{"formula": "YPd5Al7", "sg": "No. 44", "xc": "DFT (r2SCAN)", "permittivity at 633 nm (ε1)": -6.5, "permittivity at 633 nm (ε2)": 17}
{"formula": "Rb2SeS2", "sg": "No. 36", "xc": "r2SCAN+rVV10", "theoretical band gap [eV]": 1.35}
{"formula": "LiYO2", "sg": "Pnma", "xc": "DFT (r2SCAN)", "electrons per atom (filled shells, Y 4d)": 1.2, "band centre from the valence band top (filled shells, Y 4d) [eV]": -1.81, "electrons per atom (filled shells, O 2p)": 5.1, "band centre from the valence band top (filled shells, O 2p) [eV]": -1.21}
{"formula": "C11H14Cl3NO3", "sg": "No. 4", "xc": "r2SCAN+rVV10", "electrons per atom (filled shells, C 2p)": 2.7, "band centre from the valence band top (filled shells, C 2p) [eV]": -4.23, "electrons per atom (filled shells, H 1s)": 0.6, "band centre from the valence band top (filled shells, H 1s) [eV]": -5.12, "electrons per atom (filled shells, O 2p)": 4.7, "band centre from the valence band top (filled shells, O 2p) [eV]": -2.84}